Calculated properties

According to PET-OMAD, anharmonic (SCPH), on a structure that the potential relaxed and DFT didn't, rhombohedral Sc2N (scandium nitride) [R-3m, no. 166] (temperature: 300) has a static ω_min in the supercell (SCPH, ML potential, T = 300 K) of 37 cm^-1, a lowest cell-doubling ω_static (SCPH, 300 K, MLIP) of 37 cm^-1, an anharmonicity measure σ including zero-point motion at 300 K from SCPH with a machine-learned potential of 0.19, a vibrational free energy at 300 K from SCPH with a machine-learned potential of 31.4 meV per atom, an onset temperature of phonon stability (SCPH, ML potential) of 0.0 K and an anharmonicity measure σ^A at 300 K without zero-point motion (SCPH, machine-learned potential) of 0.17.